First-principles data

At the PBEsol on rescaled r²SCAN geometries level, O bound to the Ti vacancy in titanium monocarbide (TiC) [Fm-3m] (O with 5 Ti and 2 C neighbors, host C shifted to off-lattice positions) (remark: not checked against measurements; the lone vacancy reconstructs, with host C displaced off the lattice sites) shows a binding energy of interstitial O to the vacancy (positive if they attract, without zero-point energy) of 3.55 eV and a binding energy of interstitial O to the vacancy (positive if they attract, with zero-point energy from r2SCAN) of 3.54 eV.